Simulation summary

Compound & Symmetry & Functional & Result \\
\hline
orthorhombic Y$_{3}$AlO$_{6}$ & Cmc2$_{1}$, no. 36 & HSE & theoretical band gap 6.08 eV \\
rhombohedral La$_{3}$CoSi$_{5}$ & R32, no. 155 & revTPSS & magnetization M 0.00 μ_B/atom \\